Computed values

| Compound | Space group | Method | Remark | Result |
|---|---|---|---|---|
| Ti₂Hf₂N₄SO | Amm2 | SCAN | doubtful | electron effective mass 0.35 m0 |
| Sr3BiBr3 | Pm-3m | HISS | without LO-TO splitting | top zone-centre optical mode 154 1/cm |